First-principles data

Zn2CdSn3O6 [Cm, no. 8] was studied in LDA (remark: doubtful: it includes the strain energy of another functional's geometry), where its enthalpy of mixing ΔH_mix from the Cm end members CdSnO2 and ZnSnO2 equals 10.25 meV atom⁻¹.